{"compound": "Pd6CoAl2", "space_group": "Fmmm, #69", "system": "(001) biaxial strain, ε∥ = +2%, ε⊥ = 0", "method": "r2SCAN meta-GGA", "remark": "doubtful: the cells may be in different spin or electronic states, so their differences needn't come from the stated change", "density of states N(E) averaged over approximately EF ± 0.2 eV [states/eV per atom]": 0.520, "DOS spin polarization near EF [%]": -43.20, "largest on-site spin moment [μ_B]": 2.117}
{"compound": "MnPdNiGa", "space_group": "I-4m2", "system": "+2% biaxial strain in the (001) plane, other dimensions held", "method": "GGA-PBEsol", "density of states N(E) averaged over approximately EF ± 0.2 eV [states/eV per atom]": 0.396, "mean carrier speed at the Fermi energy [10⁵ m/s]": 4.800, "DOS spin polarization near EF [%]": 2.48, "largest on-site spin moment [μ_B]": 3.529, "MAE (positive for easy axis) [meV per atom]": -0.098, "magnetocrystalline anisotropy energy density (positive for an easy axis) [MJ/m³]": -1.176}
{"compound": "Fe5Pt2", "space_group": "C2/m, #12", "system": "constrained to the Fe5Co2 lattice", "method": "r2SCAN meta-GGA", "density of states N(E) averaged over approximately EF ± 0.2 eV [states/eV per atom]": 0.574, "DOS spin polarization near EF [%]": -50.93, "largest on-site spin moment [μ_B]": 2.840}
{"compound": "SiMnSe4", "space_group": "C2/m", "system": "+1% biaxial strain in the (100) plane", "method": "HSE06 hybrid DFT", "density of states N(E) averaged over approximately EF ± 0.2 eV [states/eV per atom]": 0.112, "DOS spin polarization near EF [%]": 61.98, "largest on-site spin moment [μ_B]": 3.754}
{"compound": "Nb3Mo2Cu", "space_group": "P4/mmm, #123", "method": "r2SCAN+SOC", "density of states N(E) averaged over approximately EF ± 0.2 eV [states/eV per atom]": 0.846}
{"compound": "Ti4NbMo5", "space_group": "P4/mmm, #123", "method": "TPSS", "density of states N(E) averaged over approximately EF ± 0.2 eV [states/eV per atom]": 1.504}
{"compound": "YGaSnSi", "space_group": "P4/mmm, #123", "system": "constrained to the YGaSiGe lattice", "method": "GGA-PBEsol", "density of states N(E) averaged over approximately EF ± 0.2 eV [states/eV per atom]": 0.451}
{"compound": "Cr3W3Ge2", "space_group": "R32, #155", "method": "MS1", "density of states N(E) averaged over approximately EF ± 0.2 eV [states/eV per atom]": 0.619}
{"compound": "WPt5", "space_group": "P4/mmm, #123", "system": "at a pressure of 20 GPa", "method": "GGA-PBEsol", "density of states N(E) averaged over approximately EF ± 0.2 eV [states/eV per atom]": 1.091}
{"compound": "PdAuSb4", "space_group": "P4/mmm, #123", "method": "MS-B86bl", "density of states N(E) averaged over approximately EF ± 0.2 eV [states/eV per atom]": 0.342}
{"compound": "CoAu2Pd", "space_group": "P4/mmm", "method": "vdW-DF", "density of states N(E) averaged over approximately EF ± 0.2 eV [states/eV per atom]": 0.985, "mean carrier speed at the Fermi energy [10⁵ m/s]": 2.889, "DOS spin polarization near EF [%]": -66.63, "largest on-site spin moment [μ_B]": 1.818}
{"compound": "RhPd", "space_group": "I4_1/amd, #141", "system": "under uniaxial strain of +3% in the [001] direction", "method": "TM", "density of states N(E) averaged over approximately EF ± 0.2 eV [states/eV per atom]": 1.741, "mean carrier speed at the Fermi energy [10⁵ m/s]": 2.994, "E_strained − E_unstrained [meV per atom]": 8.092, "uniaxial stress (+ tensile, − compressive) [GPa]": 6.269}